Computed values

* Ti₃AlC in Pm-3m, No. 221, +1.2% biaxial strain parallel to (001): PBEsol electronic density of states near the Fermi level (within about 0.2 eV) 0.608 states/eV per atom, E_strained − E_unstrained 4.862 meV atom⁻¹, average in-plane stress (tensile positive) 4.399 GPa
* ordered Ga₀.₇₅Al₀.₂₅P₀.₂₅Sb₀.₇₅ in Amm2, No. 38: PBEsol E_form -0.13 eV per atom